| Formula | Space group | Case | Functional | Remark | Surface energy σ [J m-2] |
|---|---|---|---|---|---|
| (1 1 0)-oriented Mg4Rh5Zn surface | P4/mmm | 6.5 Å film | r²SCAN+SOC | doubtful: it includes the strain energy of another functional's geometry | 1.76 |
| (1 1 0)-oriented IrCoGa2 surface | P4/mmm | 8.3 Å film | LDA | doubtful: it includes the strain energy of another functional's geometry | 1.95 |